First-principles data

[HSE06 on r2SCAN+rVV10 geometries] Ga/Gd co-substituted AlN in the layered hexagonal phase, kept flat, with cation-site fractions of 4.17% and 4.17%, respectively, cell and ions relaxed to zero stress, single Al44Ga2Gd2N48 SQS cell (remark: not checked against measurements): energy referenced to the wurtzite polymorph = 243.3 meV per formula unit
[HSE06 on r2SCAN geometries] added Ge atom in a-Ta2O5, in the 0 charge state, mean over the most stable site of each cell (remark: not checked against measurements; a learned potential made the glass; the glass settled further in some cells): solution energy relative to an isolated Ge atom = -1.50 eV
[LAK ΔSCF on r2SCAN geometries] a-InGaZnO (In:Ga:Zn = 1:3:6), nearest metal to an H on metal at interstitial H (charge -1) (remark: not checked against measurements; a learned potential made the glass; some sites include a lasting rearrangement of the glass; most sites probably have a lower form): Ga 2p XPS BE shift variability between sites where the probed atom is Ga (1 SD, n = 8) = 0.24 eV, Zn 2p XPS BE shift variability between sites where the probed atom is Zn (1 SD, n = 23) = 0.30 eV
[r2SCAN on HSE06 geometries] bixbyite In2O3, cobalt replacing indium, charge -1, spin 3/2, on the In site with 6 O at a mean 2.19 Å, about C2 symmetry, nucleus: In with 6 O at 2.16 to 2.21 Å, 3.78 Å from the atom with the most spin, mean of 2 alike (remark: rough, as it's sensitive to the k-mesh; the isotropic part lacks core polarization): isotropic part of the ¹¹⁵In hyperfine interaction = 10.9 MHz, ¹¹⁵In dipolar hyperfine coupling T (A∥ = A_iso + 2T) = 0.61 MHz
[G0W0@ωB97X-D3(BJ)//ωB97X-D3(BJ)] gaseous SnH(OH)2, name: hydridodihydroxotin (remark: not checked against measurements): ionisation energy of occupied level 13, counted from the highest, degenerate levels grouped = 17.8 eV, ionisation energy of occupied level 14, counted from the highest, degenerate levels grouped = 30.0 eV, ionisation energy of occupied level 15, counted from the highest, degenerate levels grouped = 30.4 eV
[DFT (r2SCAN)] a-InGaZnO (In:Ga:Zn = 2:3:1), O atom (bonded to 1 In and 2 Ga; 3.74 Å from the defect) at interstitial H (charge +1; as a hydroxyl; nearest metals In at 2.5 Å, In at 2.6 Å, In at 2.8 Å, In at 2.9 Å and Ga at 3.1 Å) (remark: not checked against measurements; a learned potential made the glass; without the cell's charged background, about 0.2 eV higher per unit of positive charge; with the core hole its sign may differ): ΔE_B(O 1s, initial state) with respect to the pristine-film O average = -0.18 eV, initial-state O 1s core-level shift (CLS) from the same atom's binding energy in the pristine structure = 0.17 eV
[DFT (PBEsol)] Ruddlesden-Popper phase Sr4Zr3O10, single-domain P21/c phase at 0 K, (001) thin film with 0% in-plane biaxial strain, axes as in the undistorted RP cell, a ≤ b, strain held fixed (remark: not checked against measurements; the Ruddlesden-Popper cell can't hold tilts that may lower it): out-of-plane differential permittivity averaged over fields from −1 to +1 MV/cm = 22.3, through-thickness polarization induced by a 1 MV/cm field = 1.88 μC/cm2, energy stored per unit volume at a through-thickness field of 1 MV/cm = 0.94 J/cm³
[r2SCAN+rVV10] initially bare bixbyite Y2O3(111) after replacing 1.5 O per nm² with S, 1.94 nm^2 surface supercell (remark: from a provisional projection): average S–Y ICOHP of added S bonded to 3 Y = -3.61 eV, ICOBI bond index of the S–Y bonds, averaged over added S with Y coordination number 3 = 0.65
[hybrid DFT (HSE06)] near-interface Ga dangling bond (3 × N back bonds) with NH2 added, Si3N4 on polar Al0.25Ga0.75N faces, within Al0.25Ga0.75N at 0.6 Å from interface 1, formed by Si3N4 and the metal-polar (0001) surface of Al0.25Ga0.75N (remark: one site in one model; the site was built around H, so may be tight; a lower structure may be missing; the passivant also bonds to other atoms; its depth differs with its charge; not checked against measurements): binding energy of NH2 at the defect relative to a free NH2 radical (positive if bound), same charge 0 before and after = 4.57 eV, passivation energy relative to a free NH2 radical (positive for binding), mid-gap Fermi level in Al0.25Ga0.75N = 3.54 eV
[HISS] quartz (SiO2) (P3_221), phosphorus replacing silicon adjacent to a silicon vacancy defect, spin state with total moment 1 μB for defect charge 0 and 0 μB for defect charge -1, metastable form of the defect at charge 0 (remark: the carrier changes its orbital on the way; such barriers missed their lab check, and real ones can be far lower): electron capture barrier E_b (classical, CCD, initial charge state q = 0) = 2.32 eV, Marcus barrier height for hole trapping at the defect with charge -1 = 0.11 eV
[one-shot HSE06 on r2SCAN+rVV10 orbitals and geometries] freestanding ZrO2 membrane with (110) faces and 6 cation layers, derived from the tetragonal P42/nmc polymorph, orientation given for a 3.6 × 3.6 × 5.2 Å bulk cell, each surface carrying 1 adsorbed HCl per 26 Å² (remark: this method missed its lab check; it may have no barrier to the lower form; sensitive to the arrangement of H; only metastable; the k-mesh can miss a band edge): ionisation energy from the bulk band edge (face with the higher vacuum level) = 8.63 eV, ionisation potential from the bulk valence band maximum at the lower-vacuum-level face = 8.50 eV
[LAK on r2SCAN geometries] amorphous In-Ga-O with In:Ga = 1:1, Ga atom (bonded to 4 O; to 5 O without the defect; 2.74 Å from the defect) at an O vacancy holding one H (charge -1; as H on metal; the missing O was bonded to 1 In and 3 Ga; nearest metals In at 1.5 Å, Ga at 1.7 Å, Ga at 2.1 Å, Ga at 2.7 Å and Ga at 3.0 Å) (remark: such values missed their lab check; a learned potential made the glass; metals trap two of the electrons, and in HSE06 such forms are almost never as stable as charge +1; includes a lasting rearrangement of the glass; the sign means little, as η is near 1): ⁷¹Ga C_Q = -16.5 MHz
[PBEsol ΔSCF on r2SCAN+rVV10 geometries] Ge(100)-(2×1), with one OH and one H on each dimer, and every OH on the same side of the row, Hf atom (bonded to 4 Cl, and to 2 O of the surface) of intact adsorbed HfCl4, coverage 0.78 per nm² (remark: its lab check passed, but had no case like this; its calibration, in a metal, may not carry over; at best metastable, as a reacted form is lower; less sure, as electrons probably drifted into a level that the hole pulls down; less sure for a transition metal in a compound): BE(Hf 4f7/2) relative to E_vac of the surface prior to adsorption (single-line experimental calibration) = 21.15 eV
[rev-vdW-DF2//r2SCAN+rVV10] fluorinated monoclinic HfO2(-111), with 18.3 F per nm², reaction Hf(NMe3)* + NMe3(g) → Hf(NMe3)2* at a top Hf atom (originally bonded to 6 F; already out on the surface, 6.3 Å from its lattice site), in a rebuilt form of the surface, 1.31 nm² cell (remark: not checked against measurements; includes a rearrangement of the surface; the surface has many rebuilt forms, and lower ones may exist; the surface is metastable, as it has a lower form): ΔE_uptake of the ligand = -1.12 eV
[PW6B95-D3(BJ)//ωB97X-D3(BJ)] addition OsO4(g) + HI(g) → OsO3(OH)I(g) (remark: not checked against measurements): ΔH_r(T = 298 K) = 39.4 kJ mol⁻¹
[HSE06-D3(BJ)//r2SCAN+rVV10 with a ωB97M-V cluster correction] H-terminated 4H-SiC(0001) (one H per surface Si atom), etch step (*C)3Si• + Cl2(g) → (*C)3SiCl + Cl(g) (the dangling bond taking Cl from Cl2), supercell cross-section 0.98 nm² (remark: not checked against measurements; its electronic state is in doubt; on the hexagonally stacked one of this polytype's two terraces; without the halogen atom's spin-orbit coupling): reaction energy before product desorption (relative to isolated reactants) = -2.70 eV